Within Boltzmann equation in PET-MAD, on a structure that the potential relaxed and DFT didn't, TiPdPb [F-43m] (temperature: 300) is found to have a ratio of coherences' conductivity κC to total lattice thermal conductivity at 300 K (Boltzmann equation, machine-learned force field) of 0.00 %, a proportion of heat-carrying phonon scattering due to 4-phonon interactions at 300 K (Peierls-Boltzmann equation, machine-learning force field) of 14.0 %, a MFP below which phonons contribute 50% of κ_lat at 300 K (ML potential, BTE) of 187.9 nm, a κph(300 K) along a from Boltzmann transport with a machine-learned force field of 10.71 W m⁻¹ K⁻¹, a MLIP-BTE κl ∥ b at 300 K of 10.71 W m⁻¹ K⁻¹ and a lattice thermal conductivity κL in the c direction at 300 K from the phonon BTE with a machine learning interatomic potential of 10.71 W m⁻¹ K⁻¹.

Within r²SCAN, Y4ZrRuRhN [I4mm] is found to have an enthalpy of formation of -0.8 eV/atom.